## methylated amorphous SiO<sub>2</sub> with 2.8 Si-CH<sub>3</sub>/nm² and 1.4 OH/nm² (model of SiOCH), reaction O-[C3H9Si]* + RuCpEt(CO)2 → O-Ru(C5H5)(CO)2* + [C3H9Si]Et (RuCpEt(CO)2 = dicarbonyl(cyclopentadienyl)(ethyl)ruthenium) at a full inhibitor layer of (dimethylamino)trimethylsilane (bound by SiMe3(NMe2) + H* → SiC3H9* + C2H7N; 0.7 per nm²), supercell area of 1.45 nm²
optB88-vdW//r2SCAN+rVV10 results
remark: not checked against measurements; a spectator ligand has slipped on or left its metal; one patch of a glass that a learned potential made; the slab may have a lower form
energy of the adsorbed products relative to the separated reactants: 1.38 eV
reaction energy from the separated reactants to the separated products: 2.32 eV

## cyclo[C(CC)CHCHCHCHCH]* → cyclo[C(CC)CCHCHCHCH]* + H* on Ru(10-15)
optB88-vdW//rev-vdW-DF2 results
remark: not checked against measurements
reaction energy with each species adsorbed separately: 0.05 eV

## W(110) (clean surface), reaction Mo(NtBu)2(NMe2)2 → Mo(NtBu)(NMe2)2* + NtBu* (Mo(NtBu)2(NMe2)2 = bis(tert-butylimido)bis(dimethylamido)molybdenum) at a full inhibitor layer of butanal (bound by butanal → C4H7O* + ½ H2; 4.0 per nm²), less one molecule per cell,, supercell area of 1.48 nm²
optB88-vdW//r2SCAN+rVV10 results
remark: not checked against measurements; a product has no bond to the surface, and might desorb
energy of the adsorbed products relative to the separated reactants: 0.03 eV

## dissociation of adsorbed SiClI into SiI* and Cl* on Si-terminated CoSi<sub>2</sub>(111)
rev-vdW-DF2 results
remark: not checked against measurements
reaction energy with each species adsorbed separately: 0.01 eV

## AlH<sub>2</sub>(acac)* → AlH<sub>2</sub>* + acac* on Rh(111), acac: acetylacetonate
RPBE//rev-vdW-DF2 results
remark: this method puts whole depositions too far uphill; a bond is so stretched that an adsorbate may be little more than its pieces
reaction energy with each species adsorbed separately: 0.54 eV

## CH<sub>3</sub>F* → CH<sub>3</sub>* + F* on Ir(111)
optB88-vdW//rev-vdW-DF2 results
remark: not checked against measurements
reaction energy with each species adsorbed separately: -0.39 eV

## formation of Cl* and H* from HCl* on the Si-terminated PtSi(011) slab (bulk lattice parameters b < a < c)
optB88-vdW//rev-vdW-DF2 results
remark: not checked against measurements
reaction energy with each species adsorbed separately: -1.94 eV

## CH<sub>2</sub>CH(CH<sub>2</sub>)O* + O* → CH<sub>2</sub>CH(CH)O* + OH* on Mo(321)
r2SCAN+rVV10//rev-vdW-DF2 results
remark: not checked against measurements
reaction energy with each species adsorbed separately: 0.64 eV

## Al<sub>2</sub>O<sub>3</sub> (amorphous), reaction Al-O + H2O → Al-OH + H-O of one molecule with one Al-O bond, lowest of all such bonds tested
rev-vdW-DF2 on r2SCAN+rVV10 geometries results
remark: the same calculation in r2SCAN+rVV10 missed its lab check on reaction energies; a learned potential made the glass; the search is unsure in glasses with a metal; the attacked bond doesn't fully break; includes a lasting rearrangement of the glass
E(product) − E(empty glass) − E(free molecule): -0.57 eV

## the reaction CHC(O)CH2O* → CHC(O)CHO* + H* on Cu(111)
RPBE//rev-vdW-DF2 results
remark: not checked against measurements
reaction energy with each species adsorbed separately: -0.24 eV

## surface dissociation of adsorbed B2 to 2 adsorbed B atoms on the silicon-terminated (10-12) facet of TaSi<sub>2</sub>
r2SCAN+rVV10//rev-vdW-DF2 results
remark: not checked against measurements
reaction energy with each species adsorbed separately: -0.31 eV

## elementary step SiCl<sub>2</sub>F<sub>2</sub>* + * → SiClF<sub>2</sub>* + Cl* on C54-TiSi<sub>2</sub>(111) with Si termination
RPBE//rev-vdW-DF2 results
remark: not checked against measurements
reaction energy with each species adsorbed separately: -0.15 eV

## the reaction ScCp2Cl* + Al(N(CH3)2)2* → ScCp2* + Al(N(CH3)2)2Cl* on Al/Sc-terminated Al3Sc(111)
optB88-vdW//rev-vdW-DF2 results
remark: this method puts whole depositions too far uphill
reaction energy with each species adsorbed separately: -0.01 eV

## the reaction MoNCl2* + H* → MoNCl* + HCl* on Mo/N-terminated β-Mo2N(001)
optB88-vdW//rev-vdW-DF2 results
remark: this method puts whole depositions too far uphill
reaction energy with each species adsorbed separately: 1.75 eV

## pristine (100) surface of TiN, reaction Hf(NMe2)4 → C8H23HfN4* + H* (by C-H scission, on the surface's metal atoms; Hf(NMe2)4 = tetrakis(dimethylamido)hafnium) at a full inhibitor layer of bis(dimethylamino)dimethylsilane (bound by SiMe2(NMe2)2 → SiC4H12N* + C2H6N*; 1.1 per nm²), less one molecule per cell,, supercell area of 1.78 nm²
rev-vdW-DF2//r2SCAN+rVV10 results
remark: not checked against measurements; no path to this product was searched
energy of the adsorbed products relative to the separated reactants: -1.77 eV

## a-Si:H supercell of composition H<sub>12</sub>Si<sub>108</sub> (hydrogen atomic fraction 10%), reaction Si-H + H2 → Si-H + H2 of one molecule with one Si-H bond, at one 1.5 Å bond picked for a low product, with the attacked Si bonded to 1 H and 3 Si, and the leaving H to 1 Si
r2SCAN+rVV10 results
remark: this method missed its lab check on reaction energies; a learned potential made the glass; some cells of the glass have a lower form; an exchange, so it measures only a rearrangement of the glass; counted from a lower form of the glass
ΔE<sub>rxn</sub> (vs. free molecule + empty glass, by-product removed to the gas phase, negative = favourable): 0.00 eV

## AlN (amorphous), reaction Al-N + H2 → Al-H + H-N of one molecule with one Al-N bond, one site picked for a low TS, d(Al–N) = 2.09 Å, CN(attacked Al) = 4 N, CN(leaving N) = 4 Al, ∠Al–N–Al = 107°, 107°, 130° to the bond
rev-vdW-DF2 on r2SCAN+rVV10 geometries results
remark: the same calculation in r2SCAN+rVV10 missed its lab check on reaction energies; a learned potential made the glass; other bonds change too; the search is unsure in glasses with a metal; the molecule falls apart with no barrier
E(product) − E(empty glass) − E(free molecule): 0.24 eV

## surface reaction (CH3)2NNH2* → N(CH3)2* + NH2* on the N termination of ε-phase TaN(10-11)
RPBE//rev-vdW-DF2 results
remark: not checked against measurements
reaction energy with each species adsorbed separately: -3.34 eV

## SiIN(CH<sub>3</sub>)<sub>2</sub>* dissociation to N(CH<sub>3</sub>)<sub>2</sub>* + SiI* on Si-terminated WSi<sub>2</sub>(112) (tetragonal phase)
RPBE//rev-vdW-DF2 results
remark: not checked against measurements
reaction energy with each species adsorbed separately: -0.38 eV

## Si<sub>2</sub>N<sub>2</sub>O (amorphous), reaction Si-N + H2O → Si-OH + H-N of one molecule with one Si-N bond, site-averaged over 3 representative bonds
r2SCAN+rVV10 results
remark: this method missed its lab check on reaction energies; a learned potential made the glass; at some sites the attacked bond doesn't fully break
E(product) − E(empty glass) − E(free molecule): 0.81 eV

## Si(100)(2×1)-F, one F atop each dimer atom, etch step (*Si)SiF3 + F(g) → *Si• + SiF4(g) (F• breaking the last Si-Si back bond; once the site has reacted with 2 F2), cell area 1.18 nm²
HSE06-D3(BJ)//r2SCAN+rVV10 with a CCSD(T) cluster correction results
remark: not checked against measurements; its electronic state is in doubt
ΔE from separated reactants to adsorbed products, prior to desorption: -4.85 eV
desorption energy (E<sub>des</sub>) of the gas-phase product: 0.37 eV